DFT results

At the rMS-RPBEl level, a (010) slab of Al3 Cu1 Ru2 (parent-cubic {110} orientation, thickness of about 12 Å, with replacement of the outermost ruthenium by iridium) shows a D(E) averaged from about 0.2 eV below to about 0.2 eV above EF of 0.357 states/eV per atom.